{"compound": "the gas-phase dissociation (SiMe2OMe)2O → CH3Si(O)(CH3)OSi(CH3)2OCH3 + CH3", "system": "parent molecule: 1,3-dimethoxytetramethyldisiloxane", "method": "B2GP-PLYP-D3(BJ)//ωB97X-D3(BJ)", "remark": "not checked against measurements", "dissociation energy at 0 K [eV]": 3.94}
{"compound": "gas-phase dissociation AlH(OtBu) → AlH + OtBu", "method": "PBE0-D3(BJ)//ωB97X-D3(BJ)", "remark": "not checked against measurements", "dissociation energy at 0 K [eV]": 3.49}
{"compound": "gas-phase dissociation SnH2(PMe3) → SnH(PMe3) + H", "method": "B2GP-PLYP-D3(BJ)//ωB97X-D3(BJ)", "remark": "not checked against measurements", "dissociation energy at 0 K [eV]": 2.60}
{"compound": "gas-phase dissociation SiCl2(py) → SiCl(py) + Cl", "system": "py: pyridine", "method": "r²SCAN-D4//ωB97X-D3(BJ)", "remark": "not checked against measurements", "dissociation energy at 0 K [eV]": 3.90}
{"compound": "gas-phase dissociation Ti(MeCp)F3 → Ti(MeCp)F2 + F", "method": "ωB97M-V//ωB97X-D3(BJ)", "remark": "not checked against measurements", "dissociation energy at 0 K [eV]": 5.21}
{"compound": "gas-phase dissociation Si(O)MeF → SiOF + CH3", "method": "B2GP-PLYP-D3(BJ)//ωB97X-D3(BJ)", "remark": "not checked against measurements", "dissociation energy at 0 K [eV]": 3.70}
{"compound": "the gas-phase dissociation TaF5(NCMe) → TaF4(NCMe) + F", "system": "NCMe: acetonitrile", "method": "r²SCAN-D4//ωB97X-D3(BJ)", "remark": "not checked against measurements", "dissociation energy at 0 K [eV]": 6.30}
{"compound": "gas-phase dissociation SiH(NEt2)2 → SiH(NEt2) + NEt2", "method": "ωB97M-V//ωB97X-D3(BJ)", "remark": "not checked against measurements", "dissociation energy at 0 K [eV]": 2.04}
{"compound": "the gas-phase dissociation NbMe3 → NbMe2 + CH3", "method": "ωB97M-V//ωB97X-D3(BJ)", "remark": "not checked against measurements", "dissociation energy at 0 K [eV]": 2.80}
{"compound": "the gas-phase dissociation Al(MeCp)Me2 → AlMe2 + MeCp", "method": "B2GP-PLYP-D3(BJ)//ωB97X-D3(BJ)", "remark": "not checked against measurements", "dissociation energy at 0 K [eV]": 3.34}
{"compound": "SiH3Cl → SiH2Cl + H (gas phase)", "method": "r²SCAN-D4//ωB97X-D3(BJ)", "remark": "not checked against measurements", "dissociation energy at 0 K [eV]": 3.69}
{"compound": "gas-phase dissociation SiH3(vinyl) → SiH2(vinyl) + H", "method": "PBE0-D3(BJ)//ωB97X-D3(BJ)", "remark": "not checked against measurements", "dissociation energy at 0 K [eV]": 3.61}